MgK2GeS4 in #121 by SevenNet-l3i5 (machine-learned potential) => bulk modulus 23 GPa
W in Pm-3n, (311) surface, 5.9 Å film by r2SCAN => mean distance to the nearest neighbour 2.542 Å, distance between the film's outermost nuclei 4.945 Å, shortest distance between two atoms 2.444 Å
chalcopyrite CuBSe2, substitutional aluminum on the copper site (AlCu), 1 in every 10 substituted by r2SCAN => net spin moment of the cell 1.926 μB, largest spin moment on one atom 0.309 μB
Ni2V4P3, (010) film, t_film ≈ 10 Å, surface ∥ parent {10-10}_hex by HSEsol => density of states within about 0.2 eV of the Fermi level 0.475 states/eV per atom